Calculated properties

[TM] zincblende InAs (F-43m, No. 216), Na substituting for In (NaIn), on 1 of 16 sublattice sites: substitution energy = 1.69 eV